Simulation summary

Formula	Symmetry	System	Method	Remark	Result
Nb4Rh4Bi3Sb	P-43m	-	DFT (LDA)	doubtful	formation energy from the elements -0.06 eV per atom
MnP-type NiSi	Pnma	+1% uniaxial strain along [100]	DFT-PBEsol	-	N(E) within ~0.2 eV of E_F 0.244 states/eV per atom; strain-induced change in total energy 0.649 meV atom⁻¹; uniaxial stress σ (positive in tension) 1.923 GPa